First-principles data

With r2SCAN+rVV10, we obtain for K5AuO2Te (P4/mmm) a theoretical lowest direct energy gap with spin–orbit effects of 1.44 eV. Calculations on Ba7Sb4O (C2/m) with r2SCAN+rVV10 yield a m_h at 3° to the (100) plane normal of 1.9 m₀, a hole mass along the b-axis of 2.5 m₀ and a hole mass 3° off the c-axis of 3.7 m₀. With r²SCAN, we obtain for the Mössbauer signal from 193Ir nuclei in ScRh6Ir (Fm-3m) an isomer shift at Ir nuclei with respect to a metallic Ir absorber of 0.68 mm/s and an iridium quadrupole splitting Δ of 0.00 mm/s. With r²SCAN, we obtain for Ti2CoIr2CuIn2 (P-4m2) an average Ti Bader charge of 1.48 e, an average Co Bader charge of -0.21 e, an average Ir Bader charge of -1.72 e, an average Cu Bader charge of -0.23 e and an average In Bader charge of 0.46 e. Calculations on Ti3InBi5 (P6/mmm) with r2SCAN+rVV10 (remark: elastically unstable) yield an elastic stiffness C11 of 93.5 GPa, an elastic stiffness C12 of 50.8 GPa, an elastic stiffness C13 of 19.8 GPa, an elastic stiffness C33 of 57.0 GPa and an elastic stiffness C44 of -9.4 GPa. With HSE06, we obtain for Ba3ScIr2O9 (P-3m1) a theoretical bandgap energy of 0.42 eV. Calculations on K4TlCl5 (Immm) with r2SCAN+rVV10 yield an average volume per atom of 30.7 Å³ per atom. With r2SCAN+rVV10 shifted to the HSE06 gap, we obtain for C12H10N2O5 (P-1) a n (λ = 589 nm, E at 25° to b) of 1.58, an index of refraction at 23° to the a-axis for a wavelength of 589 nm of 1.94 and a principal index of refraction at λ = 589 nm with vibration direction 34° from c of 2.25. With r²SCAN, we obtain for SrAcPt2 (Amm2) a plasma energy of 4.21 eV, a √⟨v_F²⟩ of 6.29 ×10⁵ m/s, a ρ·λ of 18.3 ×10⁻¹⁶ Ω m², a minimum plasma frequency of 3.85 eV, a highest plasma frequency ω_p in any direction of 4.60 eV and a ρ_0λ along the best axis of 16.4 ×10⁻¹⁶ Ω m². With r²SCAN, we obtain for Mn2Ni9In (P4/mmm) an interband ε_2 at 3 eV of 14 and an interband ε_2 at 5 eV of 7.3. Calculations on Zr6IrC4 (Cmcm) with r²SCAN yield a Zr 4d partial density of states at the Fermi level per eV per Zr atom of 0.31, an Ir 5d partial density of states at the Fermi level per eV per Ir atom of 0.21 and a C 2p partial density of states at the Fermi level per eV per C atom of 0.070. With r²SCAN, we obtain for SrBiO3 (R-3) an in-plane (ab) electron effective mass of 0.34 m₀ and an electron effective mass along the c axis of 0.48 m₀. With r2SCAN+rVV10 shifted to the HSE06 gap, we obtain for RbZnRuBr6 (P312) a n_o(589 nm) of 1.93 and a n (E ∥ c, λ = 589 nm) of 1.96. With r²SCAN, we obtain for ordered Ta1.5Nb0.5W (P4/mmm) a maximum ρλ over the transport axes of 12.6 ×10⁻¹⁶ Ω m². Calculations on ZrNi2Al5 (I4/mmm) with r²SCAN yield a mean interband ε″ (800–2500 nm) of 28. With r²SCAN, we obtain for Sc6Cu2In (Immm) a nearest-neighbour spacing d(Cu–Cu) of 2.40 Å, a minimum scandium–copper bond distance d_min of 2.60 Å and a minimum scandium–indium bond distance d_min of 2.93 Å. Calculations on Sr2Cu4Al5 (Fmmm) with r²SCAN yield a CIELAB lightness L* of 80, an a* of 1, a b* value of 1 and a colour coordinate C* (CIELAB) of 2. Calculations on RbLiHfO3 (Cmcm) with r2SCAN shifted to the HSE06 gap yield a photon energy at which the direct absorption coefficient reaches 1 μm⁻¹ of 6.06 eV, a theoretical absorption onset relative to the band gap of 0.31 eV, a photon energy at which the direct absorption coefficient reaches 10 μm⁻¹ of 6.36 eV, a direct-transition absorption coefficient α(589 nm) of 0.00 per μm and an ideal solar cell efficiency for a 0.5 μm thick absorber with direct absorption only of 0.0 %. With r²SCAN, we obtain for La3Ga3Ge2 (Cmcm) a La 5d partial density of states at the Fermi level per eV per La atom of 0.80, a La 4f partial density of states at the Fermi level per eV per La atom of 0.085, a Ga 4s partial density of states at the Fermi level per eV per Ga atom of 0.025, a Ga 4p partial density of states at the Fermi level per eV per Ga atom of 0.24, a Ge 4s partial density of states at the Fermi level per eV per Ge atom of 0.031 and a Ge 4p partial density of states at the Fermi level per eV per Ge atom of 0.15. Calculations on TlPdTeO6 (P-31c) with r²SCAN yield an O NQCC (absolute value) of 8.84 MHz and a highest O NQR frequency of 2.63 MHz. With r²SCAN, we obtain for ScPd7Sb2 (I4/mmm) an average volume per atom of 17.8 Å³ per atom. Calculations on NbVCu2Si4 (P4mm) with r²SCAN yield an elastic stiffness C11 of 308 GPa, an elastic stiffness C12 of 131 GPa, an elastic stiffness C13 of 100 GPa, an elastic stiffness C33 of 268 GPa, an elastic stiffness C44 of 127 GPa and an elastic stiffness C66 of 145 GPa. Calculations on YbNiGe (Pnma) with r²SCAN yield a ⟨V_Bader⟩(Yb) of 15.2 Å^3, a ⟨V_Bader⟩(Ni) of 16.0 Å^3 and a ⟨V_Bader⟩(Ge) of 20.3 Å^3. Calculations on LiSrInO3 (P21/m) with r2SCAN + spin-orbit coupling yield a valence-band spin splitting Δ_v of 0.00 meV, a valence-band linear Rashba/Dresselhaus spin-splitting coefficient of 0.00 eV Å, a SOC-induced conduction-band spin splitting of 0.00 meV and a spin-splitting strength α in the conduction band of 0.00 eV Å. Calculations on Hf4Cu2In5 (P2/m) with r²SCAN yield an average Hf Bader charge of 1.21 e, an average Cu Bader charge of -1.10 e and an average In Bader charge of -0.53 e. With r2SCAN shifted to the HSE06 gap + spin-orbit coupling, we obtain for BiIn2Se4I (Pnma) a theoretical absorption onset relative to the band gap of 0.04 eV, a photon energy at which the direct absorption coefficient reaches 10 μm⁻¹ of 2.29 eV, a direct-transition absorption coefficient α(589 nm) of 7.2 per μm and an ideal solar cell efficiency for a 0.5 μm thick absorber with direct absorption only of 25.8 %. Calculations on MnTi4N5 (I4/m) with r²SCAN yield an average Mn Bader charge of 1.38 e, an average Ti Bader charge of 1.88 e and an average N Bader charge of -1.78 e. Calculations on SrAsSe2F (P4/nmm) with r2SCAN+rVV10 yield a minimum arsenic–selenium bond distance d_min of 2.35 Å and a minimum strontium–fluorine bond distance d_min of 2.46 Å. Calculations on Ni5SbP (P4/mmm) with r²SCAN yield a small-sphere absorption in water over the 400–700 nm range of 19 μm²/μm³ and a small-sphere absorption in water over the 700–1350 nm range of 5.7 μm²/μm³. Calculations on C26H32B2N2P2 (P-1) with r2SCAN+rVV10 yield an effective mass of electrons of 4.00 m₀. With r²SCAN, we obtain for BaRh5P3 (Cmcm) a plasma energy of 1.97 eV, a √⟨v_F²⟩ of 2.68 ×10⁵ m/s, a ρ·λ of 36.4 ×10⁻¹⁶ Ω m², a minimum plasma frequency of 1.80 eV, a highest plasma frequency ω_p in any direction of 2.16 eV and a ρ_0λ along the best axis of 31.5 ×10⁻¹⁶ Ω m². With r2SCAN+rVV10, we obtain for GaSe2 (P-1) a zz component of the Ga electric-field-gradient tensor in its principal axis system of -6.32 ×10²¹ V/m², a η of the EFG at Ga of 0.31, a Ga NQCC (absolute value) of 26.1 MHz and a highest Ga NQR frequency of 13.3 MHz.